Calculated properties

When ordered Si0.5Ge0.5 (space group R3m) (+2.4% biaxial strain in the (0001) plane, other dimensions held) is calculated with PBEsol, the energy relative to the unstrained cell is 15.03 meV/atom and the mean in-plane stress, positive in tension is 4.453 GPa.
When Si2C3 (space group I-4m2) (-1.2% uniaxial strain along [001]) is calculated with PBEsol, the volume is 9 Å³ per atom.